Calculations on a thin film exposing the (100) face of NiAgZn₄ (film thickness ca. 13 Å, Miller indices {001} referred to the underlying tetragonal lattice) with hybrid DFT (HSE06) yield a density of states within about 0.2 eV of the Fermi level of 0.200 states/eV per atom.
With r2SCAN+SOC, we obtain for the (11-20) surface of La2PTe (R3m) (4.2 Å film) a work function of 3.12 eV.
With DFT (r2SCAN), we obtain for Ge-site vanadium in CaMnGe₂O₇ (C2) (sublattice concentration 1/6) a substitution energy of -3.29 eV.
Calculations on the (100) surface of AgHg₂BSe₄ (I4̄) (film 14.4 angstroms in thickness) with HSE12 yield an electron affinity of 5.03 eV.
With DFT (r2SCAN), we obtain for V₄C₃ (R3̄m) a density of states within about 0.2 eV of the Fermi level of 0.465 states/eV per atom.
Calculations on Hg-site In in Ba₂Hg (I4/mmm) (sublattice concentration 1/9) with hybrid DFT (HSE06) yield a density of states within about 0.4 eV of the Fermi level of 0.799 states/eV per atom.
Calculations on In-site Ga (site 1 of 2) in In₃AlP₄ (I4̄2m) (sublattice concentration 1/12) with DFT-PBEsol yield a substitution energy of -0.31 eV.
Calculations on Pt-site Co in PdPtGe (I4̄m2) (x_Co = 12.5%) with hybrid DFT (HSE06) yield a density of states within about 0.4 eV of the Fermi level of 0.312 states/eV per atom.
With revTPSS, we obtain for neutral Se on the S site (site 2 of 2) in Pb₄S₃Se (Cmmm) (32-atom supercell, referenced to the pure elements) (remark: doubtful: it includes the strain energy of another functional's geometry) a defect formation energy of -0.06 eV.
Calculations on neutral Y on the Zn site in Y₂Co₂Zn (P4/mbm) (30-atom simulation cell) with hybrid DFT (HSE06) yield a density of states within about 0.4 eV of the Fermi level of 0.565 states/eV per atom.
With DFT (r2SCAN), we obtain for Ti-site Pb (site 1 of 4) in Ti₄VC₂N₃ (R3m) (sublattice concentration 1/16) a substitution energy of 9.57 eV.
Calculations on a neutral vacancy on the P sublattice (site 1 of 4) in Nb₈As₃P₅ (Amm2) (32-atom supercell, referenced to the pure elements) with OFR2 (remark: doubtful: it includes the strain energy of another functional's geometry) yield a defect formation energy of 4.42 eV.
With hybrid DFT (HSE06), we obtain for beta-gallium(III) nitride a theoretical widest gap near the Fermi level of 3.048 eV and a theoretical gap between filled and empty levels of 3.048 eV. As measured, it has a band gap of 3.23 eV (cubic, 300 K).
With DFT-PBEsol, we obtain for Bi-site Si in SrZnBiF (P4/nmm) (sublattice concentration 1/8) a substitution energy of 0.16 eV.
Calculations on neutral Au on the Pt site in PtAu (P4/nmm) (36-atom supercell, Au-rich conditions) with SevenNet-l3i5 (machine-learned potential) yield a defect formation energy of 0.16 eV.
Calculations on Sn2TeSe (P4/mmm) with hybrid DFT (HSE06) (remark: doubtful: it includes the strain energy of another functional's geometry) yield an energy of mixing from SnTe and SnSe in the Fm-3m structure of 21.91 meV/atom.
Calculations on the (001) surface of BeTlBr₃ (C2/m) (film 10.8 angstroms in thickness) with HISS+SOC yield a theoretical band gap of 4.68 eV.
Calculations on the (112̄0) surface of CsAcSSe (R3m) (film 8.9 angstroms in thickness) with LAK yield an ionization potential of 4.34 eV.
Calculations on Bi-site Pb in ZnBi₂O₄ (C2/m) (sublattice concentration 1/8) with DFT-PBEsol (remark: doubtful: the cell's symmetry or starting geometry may have kept it from a lower structure) yield a theoretical widest gap near the Fermi level of 1.588 eV and a theoretical gap between filled and empty levels of 0.000 eV.
Calculations on the (101̄0) surface of Y₂SnC (P6₃/mmc) (film 6.2 angstroms in thickness) with DFT-PBEsol yield a surface energy of 1.31 J/m².
Calculations on a neutral vacancy on the P sublattice (site 1 of 2) in In₅P₂Sb₃ (Cm) (40-atom simulation cell) with hybrid DFT (HSE06) (remark: doubtful) yield a net spin moment of the cell of 0.496 μB and a largest spin moment on one atom of 0.034 μB.
Calculations on Al₅N₂AsSb₂ (Imm2) with DFT (r2SCAN) yield a density of states within about 0.4 eV of the Fermi level of 0.203 states/eV per atom.
Calculations on a neutral vacancy on the Ni sublattice in Mo₃Ni₂N (P4₁32) (24-atom supercell, referenced to the pure elements) with DFT (r2SCAN) yield a defect formation energy of 2.48 eV.
With hybrid DFT (HSE06), we obtain for a neutral vacancy on the N sublattice (site 3 of 4) in Ga₃N₂As (P3m1) (36-atom simulation cell) a density of states within about 0.4 eV of the Fermi level of 0.112 states/eV per atom.